DFT results

Within PET-MAD-S 1.6 (machine-learned potential), TiTa4NbC6 (space group P3m1) is found to have a modulus of rigidity (Hill average) of 150.2 GPa, an isotropic Young's modulus in the Voigt–Reuss–Hill (VRH) scheme of 374.6 GPa, an elastic tensor component C11 of 436.4 GPa, an elastic tensor component C12 of 126.5 GPa, an elastic tensor component C13 of 178.6 GPa and an elastic tensor component C33 of 384.8 GPa.
Within PET-OMat-S (machine-learned potential), Pd4In3GaSn4 (space group #215) is found to have a modulus of rigidity (Hill average) of 15.75 GPa, an isotropic Young's modulus in the Voigt–Reuss–Hill (VRH) scheme of 44.13 GPa, a maximum phonon frequency at Γ (simulation cell) of 165.1 cm-1, a ΔH_mix relative to PdInSn (F-43m) and PdGaSn (F-43m) of 1.618 meV per atom, a polycrystalline Poisson's ratio ν (Hill average) of 0.401 and an aggregate compressional wave velocity V_P of 3.423 km s⁻¹.
Within PET-OMAD-S (machine-learned potential), ordered Mg0.5Hg0.5S (space group #8) is found to have a modulus of rigidity (Hill average) of 20.27 GPa, an isotropic Young's modulus in the Voigt–Reuss–Hill (VRH) scheme of 53.97 GPa, a polycrystalline Poisson's ratio ν (Hill average) of 0.332, an aggregate compressional wave velocity V_P of 3.804 km s⁻¹, a transverse sound velocity v_t of the polycrystalline aggregate of 1.909 km s⁻¹ and a Debye temperature from elastic wave velocities of 229.0 K.
Within PBEsol, Ca3AuAl3Si2 (space group P-62m) is found to have a modulus of rigidity (Hill average) of 59.15 GPa, an isotropic Young's modulus in the Voigt–Reuss–Hill (VRH) scheme of 140.0 GPa, an elastic tensor component C11 of 139.3 GPa, an elastic tensor component C12 of 35.90 GPa, an elastic tensor component C13 of 40.19 GPa and an elastic tensor component C33 of 153.4 GPa.
Within PBE0+SOC, AgLiAl2Se4 (space group I-4) is found to have a modulus of rigidity (Hill average) of 19.81 GPa, an isotropic Young's modulus in the Voigt–Reuss–Hill (VRH) scheme of 52.16 GPa, an elastic tensor component C11 of 66.19 GPa, an elastic tensor component C12 of 35.29 GPa, an elastic tensor component C13 of 40.47 GPa and an elastic tensor component C33 of 61.57 GPa.
Within MACE-MPA-0 (machine-learned potential), AuPd3In2 (space group Amm2) is found to have a modulus of rigidity (Hill average) of 27.19 GPa, an isotropic Young's modulus in the Voigt–Reuss–Hill (VRH) scheme of 75.35 GPa, a polycrystalline Poisson's ratio ν (Hill average) of 0.386, an aggregate compressional wave velocity V_P of 3.526 km s⁻¹, a transverse sound velocity v_t of the polycrystalline aggregate of 1.522 km s⁻¹ and a Debye temperature from elastic wave velocities of 196.8 K.
Ta8SiC3 (space group P-3m1) was studied in SevenNet-l3i5 (machine-learned potential), where its modulus of rigidity (Hill average) equals 68.96 GPa, its isotropic Young's modulus in the Voigt–Reuss–Hill (VRH) scheme equals 186.2 GPa, its elastic tensor component C11 equals 293.6 GPa, its elastic tensor component C12 equals 126.0 GPa, its elastic tensor component C13 equals 175.1 GPa and its elastic tensor component C33 equals 339.8 GPa.
chalcopyrite CuInS2 (space group I-42d) was studied in r2SCAN, where its modulus of rigidity (Hill average) equals 27.23 GPa, its isotropic Young's modulus in the Voigt–Reuss–Hill (VRH) scheme equals 72.64 GPa, its elastic tensor component C11 equals 93.36 GPa, its elastic tensor component C12 equals 61.65 GPa, its elastic tensor component C13 equals 62.51 GPa and its elastic tensor component C33 equals 95.12 GPa.
Ba4TeO3 (space group #221) was studied in PET-OMAD-S (machine-learned potential), where its modulus of rigidity (Hill average) equals 29.03 GPa, its isotropic Young's modulus in the Voigt–Reuss–Hill (VRH) scheme equals 72.10 GPa, its maximum phonon frequency at Γ (simulation cell) equals 220.0 cm-1, its polycrystalline Poisson's ratio ν (Hill average) equals 0.242, its aggregate compressional wave velocity V_P equals 3.985 km s⁻¹ and its transverse sound velocity v_t of the polycrystalline aggregate equals 2.326 km s⁻¹.
K2LuInO4 (space group P2/m) was studied in SevenNet-0 (machine-learned potential), where its modulus of rigidity (Hill average) equals 44.54 GPa, its isotropic Young's modulus in the Voigt–Reuss–Hill (VRH) scheme equals 114.0 GPa, its polycrystalline Poisson's ratio ν (Hill average) equals 0.279, its aggregate compressional wave velocity V_P equals 4.987 km s⁻¹, its transverse sound velocity v_t of the polycrystalline aggregate equals 2.760 km s⁻¹ and its Debye temperature from elastic wave velocities equals 368.5 K.
Y4PSbBi2 (space group #10) was studied in PET-MAD-S 1.6 (machine-learned potential), where its modulus of rigidity (Hill average) equals 36.46 GPa, its isotropic Young's modulus in the Voigt–Reuss–Hill (VRH) scheme equals 90.54 GPa, its maximum phonon frequency at Γ (simulation cell) equals 235.4 cm-1, its polycrystalline Poisson's ratio ν (Hill average) equals 0.242, its aggregate compressional wave velocity V_P equals 4.002 km s⁻¹ and its transverse sound velocity v_t of the polycrystalline aggregate equals 2.336 km s⁻¹.
Ag2ZnPbTe4 (space group #82) was studied in SevenNet-l3i5 (machine-learned potential), where its modulus of rigidity (Hill average) equals 8.30 GPa, its isotropic Young's modulus in the Voigt–Reuss–Hill (VRH) scheme equals 22.85 GPa, its elastic tensor component C11 equals 38.76 GPa, its elastic tensor component C12 equals 28.85 GPa, its elastic tensor component C13 equals 26.94 GPa and its elastic tensor component C33 equals 36.23 GPa.
Within HSE06, FeInAl2 (space group #139) (remark: doubtful) is found to have a modulus of rigidity (Hill average) of 28.01 GPa, an isotropic Young's modulus in the Voigt–Reuss–Hill (VRH) scheme of 75.88 GPa, an elastic tensor component C11 of 140.7 GPa, an elastic tensor component C12 of 63.33 GPa, an elastic tensor component C13 of 55.14 GPa and an elastic tensor component C33 of 154.2 GPa.
Within PET-OMAD-S (machine-learned potential), ZrSn2Ga (space group I4/mmm) is found to have a modulus of rigidity (Hill average) of 28.98 GPa, an isotropic Young's modulus in the Voigt–Reuss–Hill (VRH) scheme of 78.29 GPa, an elastic tensor component C11 of 127.5 GPa, an elastic tensor component C12 of 93.40 GPa, an elastic tensor component C13 of 49.90 GPa and an elastic tensor component C33 of 146.5 GPa.
Ba2MgTeO6 (space group Fm-3m) was studied in r2SCAN, where its modulus of rigidity (Hill average) equals 80.71 GPa, its isotropic Young's modulus in the Voigt–Reuss–Hill (VRH) scheme equals 200.0 GPa, its elastic tensor component C11 equals 202.2 GPa, its elastic tensor component C12 equals 90.59 GPa, its elastic tensor component C44 equals 103.4 GPa and its polycrystalline Poisson's ratio ν (Hill average) equals 0.239.
LaAuGa2Al4 (space group #123) was studied in PET-MAD-S 1.6 (machine-learned potential), where its modulus of rigidity (Hill average) equals 46.76 GPa, its isotropic Young's modulus in the Voigt–Reuss–Hill (VRH) scheme equals 120.1 GPa, its elastic tensor component C11 equals 154.6 GPa, its elastic tensor component C12 equals 45.31 GPa, its elastic tensor component C13 equals 71.09 GPa and its elastic tensor component C33 equals 153.7 GPa.